r2SCAN with a full core hole predicts that an O atom (neighbours Ga at 1.89 Å (which has 4 O), Ga at 1.94 Å (4 O), Zn at 2.03 Å (4 O), Zn at 2.10 Å (5 O)) in InGaZnO4 (amorphous, low density, 5.24 g/cm³) (pristine, quenched model 2, 1 eV broadening, energies calibrated against the measured ZnO peak) (remark: not checked against measurements; a learned potential made the glass) has a peak cross-section of the O K-edge absorption (1st of 2 peaks) of 1.55 Mb and a peak cross-section of the O K-edge absorption (2nd of 2 peaks) of 0.41 Mb.